First-principles data

We ran LAK on r2SCAN geometries on an In atom (bonded to 5 O at 2.06 to 2.51 Å) in amorphous InGaZnO4 cooled from the melt at 3 K/ps (defect-free, melt-quenched sample 3) (remark: such values missed their lab check, which had only other elements; a learned potential made the glass) and found that its ¹¹⁵In nuclear quadrupole coupling constant (C_Q) is 172 MHz.